DFT results

Calculations on the reaction Ru(cymene)(tmm)(g) + 7/2 chd(g) → Ru(s) + 35/6 C6H6(g) + 13/2 H2(g) (chd: 1,3-cyclohexadiene, cymene: p-cymene, tmm: trimethylenemethane) with r2SCAN+rVV10//rev-vdW-DF2 (remark: this method missed its lab check, putting depositions too far uphill) yield an electronic reaction energy of 0.44 eV, a reaction free energy with each gas at 1 bar (200 °C) of -5.40 eV, a reaction free energy with each gas at 1 bar (300 °C) of -6.34 eV and a reaction free energy with each gas at 1 bar (400 °C) of -7.29 eV.